{"compound": "the aqueous equilibrium [CrO2(OH)2] + C2H4O2 ⇌ [CrO3(C2H4O2)] + H2O", "system": "ligand, in any protonation state: acetate", "method": "r2SCAN-D4/SMD//B3LYP-D4 with no outer waters", "remark": "not checked against measurements, and ωB97M-V/SMD's mean absolute error on binding constants is 9.3 log units", "log10 of the equilibrium constant at 25 °C": -4.2}
{"compound": "aqueous reaction [TeO(C₂H₄NO₂)(OH)₄]⁻ + C₂H₅NO₂ → [TeO₂(C₂H₄NO₂)₂(OH)]⁻ + 2 H₂O", "system": "ligand, in any protonation state: glycinate", "method": "r2SCAN-D4/SMD//B3LYP-D4 with 12 explicit outer waters", "remark": "not checked against measurements, and ωB97M-V/SMD's mean absolute error on binding constants is 2.5 log units", "log10 of the equilibrium constant at 25 °C": -5.9}
{"compound": "reaction [TaO(OH)₃(H₂O)₂] + C₆H₁₅NO₃ ⇌ [Ta(C₆H₁₂NO₃)(OH)₂] + 4 H₂O in aqueous solution", "system": "ligand, in any protonation state: triethanolamine", "method": "ωB97M-V/SMD//B3LYP-D4 with 12 explicit outer waters", "remark": "not checked against measurements, and ωB97M-V/SMD's mean absolute error on binding constants is 2.5 log units", "log10 of the equilibrium constant at 25 °C": 8.7, "standard Gibbs energy of reaction at 25 °C [kJ/mol]": -49.7}
{"compound": "[B(H₃SiO₄)(OH)₂](aq) + H₄SiO₄(aq) = [B(H₃SiO₄)₂(OH)](aq) + H₂O", "system": "ligand, in any protonation state: silicate", "method": "DLPNO-CCSD(T)/CBS//B3LYP-D4 plus ωB97M-V/SMD solvation with no outer waters", "remark": "not checked against measurements, and ωB97M-V/SMD's mean absolute error on binding constants is 9.3 log units", "log10 of the equilibrium constant at 25 °C": -2.5}
{"compound": "the aqueous equilibrium [WO3(OH)]⁻ + C2H5NO2 ⇌ [WO2(C2H4NO2)(OH)2]⁻", "system": "ligand, in any protonation state: acetohydroxamate", "method": "ωB97M-V/SMD//B3LYP-D4 with no outer waters", "remark": "not checked against measurements, and ωB97M-V/SMD's mean absolute error on binding constants is 9.3 log units", "log10 of the equilibrium constant at 25 °C": 3.5, "standard Gibbs energy of reaction at 25 °C [kJ/mol]": -19.8}
{"compound": "aqueous ligand exchange reaction [Ge(OH)₆]²⁻ + C₆H₅NO₂ → [Ge(C₆H₄NO₂)(OH)₅]²⁻ + H₂O", "system": "ligand, in any protonation state: picolinate", "method": "PBE0-D3(BJ)/SMD//B3LYP-D4 with no outer waters", "remark": "not checked against measurements, and ωB97M-V/SMD's mean absolute error on binding constants is 9.3 log units", "log10 of the equilibrium constant at 25 °C": 6.0}
{"compound": "aqueous reaction [Sb(OH)₄]⁻ + C₆H₈O₇ → [Sb(C₆H₄O₇)(H₂O)₂]⁻ + 2 H₂O", "system": "ligand, in any protonation state: citrate", "method": "ωB97M-V/SMD//B3LYP-D4 with 12 explicit outer waters", "remark": "not checked against measurements, and ωB97M-V/SMD's mean absolute error on binding constants is 2.5 log units", "log10 of the equilibrium constant at 25 °C": 12.3, "standard Gibbs energy of reaction at 25 °C [kJ/mol]": -70.2}
{"compound": "the aqueous equilibrium [As(C6H4O2)(OH)4]⁻ + C6H6O2 ⇌ [As(C6H4O2)2(OH)2]⁻ + 2 H2O", "system": "ligand, in any protonation state: catecholate", "method": "LC-ωPBE-D3(BJ)/SMD//B3LYP-D4 with no outer waters", "remark": "not checked against measurements, and ωB97M-V/SMD's mean absolute error on binding constants is 9.3 log units", "log10 of the equilibrium constant at 25 °C": 6.7}